{"formula": "Ta", "sg": "Im-3m", "case": "Zr on Ta's site at the 1/2⟨111⟩ edge dislocation, Burgers vector 1/2⟨111⟩, line along ⟨112⟩, glide plane (110), one defect per 8.0 Å of line", "xc": "DFT (PBEsol)", "Zr nearest-neighbour distance in bulk [angstrom]": 2.89, "Lowdin charge of Zr, bulk [e]": -0.04}